With PBEsol on HSE06 geometries, we obtain for a Ni-on-Hf substitution in hafnon (HfO₄Si) (charge -1, spin 3/2, about Cs symmetry, nucleus: Ni with 6 O at 1.99 to 2.13 Å, part of the defect and with the most spin) (remark: not checked against measurements) an eQV_zz/h for ⁶¹Ni of -58.7 MHz.